{"compound": "Hg2SeTe", "space_group": "P3m1", "system": "(11-20) surface, 11.2 Å film", "method": "GGA-PBEsol", "ionization potential [eV]": 5.13}
{"compound": "LiZn", "space_group": "Fd-3m, cubic", "method": "LDA", "density of states within about 0.2 eV of the Fermi level [states/eV per atom]": 0.293, "mean Fermi velocity [10⁵ m/s]": 10.31}
{"compound": "γ-CuTi-type TiAg", "system": "indium at the silver position (InAg), x_In = 6.25%", "method": "r²SCAN", "density of states within about 0.4 eV of the Fermi level [states/eV per atom]": 0.511}
{"compound": "(10-10) 4H-ZnS surface", "system": "6.7 Å thick layer", "method": "r²SCAN", "remark": "doubtful: it includes the strain energy of another functional's geometry", "surface energy [J/m²]": 0.57}